DFT results

Crystal; Space group; Method; Result
Mn2Pd8Si; Immm, #71; r2SCAN meta-GGA; "nearest neighbours (Pd–Si) 2.31 Å; nearest neighbours (Mn–Pd) 2.69 Å; nearest neighbours (Pd–Pd) 2.72 Å"
C6H16Cl6HfN2S2; P21/c, #14; r2SCAN+rVV10; "nearest neighbours (H–C) 1.09 Å; nearest neighbours (N–C) 1.29 Å; nearest neighbours (H–S) 1.36 Å; nearest neighbours (H–Cl) 2.33 Å; nearest neighbours (Hf–Cl) 2.45 Å"
AmCsI6; R-3m, #166; r2SCAN+rVV10; "nearest neighbours (Am–I) 2.99 Å; nearest neighbours (Cs–I) 3.94 Å"
SrRuO3 (SRO); C2/m, #12; r2SCAN meta-GGA; "nearest neighbours (Ru–O) 1.88 Å; nearest neighbours (Sr–O) 2.55 Å"
CoKLiO3; Cmcm, #63; r2SCAN+U; "nearest neighbours (Co–O) 1.76 Å; nearest neighbours (Li–O) 1.95 Å; nearest neighbours (K–O) 2.67 Å"
Cs3O8P2Sm; P-3m1, #164; r2SCAN meta-GGA; "nearest neighbours (P–O) 1.52 Å; nearest neighbours (Sm–O) 2.32 Å; nearest neighbours (Cs–O) 2.93 Å"
Ni2SiY; Pnma, #62; r2SCAN meta-GGA; "nearest neighbours (Ni–Si) 2.35 Å; nearest neighbours (Y–Ni) 2.78 Å"
Au4Mg3Pd; P4/mmm, #123; r2SCAN meta-GGA; "nearest neighbours (Mg–Au) 2.80 Å; nearest neighbours (Pd–Au) 2.85 Å"
Ge4Pt2Sr3; C2/m, #12; r2SCAN meta-GGA; "nearest neighbours (Pt–Ge) 2.42 Å; nearest neighbours (Sr–Ge) 3.34 Å"
Ce2S5Si; P21/c, #14; r2SCAN meta-GGA; "nearest neighbours (Si–S) 2.11 Å; nearest neighbours (Ce–S) 2.82 Å"
Hf2Ni3P3; Pnma; r2SCAN meta-GGA; "nearest neighbours (Ni–P) 2.18 Å; nearest neighbours (Hf–P) 2.58 Å"
In3Ni4Y2; Cmce, #64; r2SCAN meta-GGA; "nearest neighbours (Ni–In) 2.59 Å; nearest neighbours (Ni–Ni) 2.59 Å; nearest neighbours (Y–Ni) 2.69 Å"
C10H10O6; C2/c, #15; r2SCAN+rVV10; "nearest neighbours (H–O) 0.98 Å; nearest neighbours (C–H) 1.08 Å; nearest neighbours (C–O) 1.22 Å; nearest neighbours (C–C) 1.39 Å"
K2Mo4O13; P-1, #2; r2SCAN meta-GGA; "nearest neighbours (Mo–O) 1.69 Å; nearest neighbours (K–O) 2.67 Å"
FO4PaSi; C2/m, #12; r2SCAN meta-GGA; "nearest neighbours (Si–O) 1.61 Å; nearest neighbours (Pa–O) 2.10 Å; nearest neighbours (Pa–F) 2.32 Å"
K2Na3Pb; R-3m, #166; r2SCAN meta-GGA; "nearest neighbours (Na–Pb) 3.44 Å; nearest neighbours (K–Na) 3.92 Å"
AuSc4Se3; P2/c, #13; r2SCAN meta-GGA; "nearest neighbours (Au–Sc) 2.72 Å; nearest neighbours (Sc–Se) 2.73 Å"
Br6PbRb2Sn; P21/c, #14; r2SCAN+rVV10; "nearest neighbours (Sn–Br) 2.93 Å; nearest neighbours (Pb–Br) 2.99 Å; nearest neighbours (Rb–Br) 3.41 Å"
BaRh3Ge6; Cmcm; r2SCAN meta-GGA; "nearest neighbours (Rh–Ge) 2.35 Å; nearest neighbours (Ba–Ge) 3.29 Å"
Li2NaNpO4; I-4m2, #119; r2SCAN+U; "nearest neighbours (Np–O) 1.97 Å; nearest neighbours (Li–O) 2.11 Å; nearest neighbours (Na–O) 2.28 Å"
AlHf3; P63/mmc, #194; r2SCAN meta-GGA; "nearest neighbours (Hf–Hf) 3.00 Å; nearest neighbours (Hf–Al) 3.03 Å"
Al3Ge2PtSc3; P-62m, #189; r2SCAN meta-GGA; "nearest neighbours (Pt–Al) 2.58 Å; nearest neighbours (Al–Ge) 2.60 Å; nearest neighbours (Sc–Pt) 2.78 Å"
InPd14Ti; P4/mmm, #123; r2SCAN meta-GGA; "nearest neighbours (Ti–Pd) 2.72 Å; nearest neighbours (Pd–Pd) 2.75 Å; nearest neighbours (Pd–In) 2.78 Å"
KTl2PuF6; P-1; r2SCAN+U; "nearest neighbours (Pu–F) 2.26 Å; nearest neighbours (K–F) 2.59 Å; nearest neighbours (Tl–F) 2.69 Å"